Calculated properties

Sc6Rh5Ge [Immm]; r²SCAN; heat of formation: -1.0 eV atom⁻¹
Pb2ZnNpO8 [Cmmm]; r²SCAN; electron DOS effective mass: 2.4 m₀; N$_{C}$ (300 K): 9.2e+19 cm⁻³; separation between the lowest conduction band and the next one of the same spin: 0.01 eV; valence-band density-of-states effective mass: 26 m₀; effective density of states for holes at T = 300 K: 3.3e+21 cm⁻³; E(VB) − E(VB−1) in the spin channel of the valence-band maximum: 0.28 eV
Al$_{8}$PtSc$_{2}$ [P4/mmm, #123]; r²SCAN; DOS at the Fermi level: 0.29 per eV per atom
CuInMgNi [F-43m, #216]; r²SCAN (remark: metallic, and in good metals electrons carry most of the heat); K/μ: 2.34; compressional wave velocity: 4.82 km/s; transverse wave speed c$_{T}$: 2.52 km/s; average sound velocity: 2.82 km/s; Debye characteristic temperature: 340 K; minimum phonon thermal conductivity: 0.90 W/(m·K)
Ca3MnBr8 [R-3m]; r²SCAN+U+rVV10; hole eff. mass (ab plane): 2.2 m₀; c-axis hole effective mass: 1.6 m₀
CdO$_{6}$PdRh$_{2}$ [Cmmm, #65]; r²SCAN; heat of formation: -0.9 eV atom⁻¹
Al$_{6}$PtSi$_{2}$ [P-62m, #189]; r²SCAN; small-sphere absorption in water over the 400–700 nm range: 6.6 μm²/μm³; small-sphere absorption in water over the 700–1350 nm range: 3.3 μm²/μm³
InSc$_{2}$Sn [P4/mmm, #123]; r²SCAN; real part of the relative permittivity at 633 nm: 3.8; Im(ε) at 633 nm: 16